Computed values

- structurally rearranged OH-functionalized amorphous Al2O3 surface following OH-to-F ligand exchange at 3.6 nm⁻², 1.11 nm² cell: r2SCAN+rVV10 (remark: a rebuilt layer, which a real surface needn't reach; from a provisional projection; one patch of a glass that a learned potential made) mean F-Al ICOHP (added F bonded to 1 Al) -7.13 eV, mean F-Al bond order ICOBI (added F bonded to 1 Al) 0.56
- AlN(10-10), with one NH2 on each top Al and one H on each top N, after replacing 6.5 NH2 per nm² by F, 0.93 nm² cell: r2SCAN+rVV10 (remark: from a provisional projection) mean F-Al ICOHP (added F bonded to 1 Al) -7.71 eV, mean F-Al bond order ICOBI (added F bonded to 1 Al) 0.62
- initially bare Al(111), after adsorbing 14.5 F per nm², 0.83 nm² cell: r2SCAN+rVV10 (remark: a rebuilt layer, which a real surface needn't reach; from a provisional projection) mean F-Al ICOHP (added F bonded to 2 Al, with at least one of those over 0.6 Å above it) -4.82 eV, mean F-Al bond order ICOBI (added F bonded to 2 Al, with at least one of those over 0.6 Å above it) 0.36
- initially bare RuAl(110), after adsorbing 12.0 F per nm², 1.00 nm² cell: r2SCAN+rVV10 (remark: a rebuilt layer, which a real surface needn't reach; from a provisional projection; r2SCAN+rVV10's magnetism here may be an artefact) mean F-Al ICOHP (added F bonded to 2 Al) -4.63 eV, mean F-Al bond order ICOBI (added F bonded to 2 Al) 0.37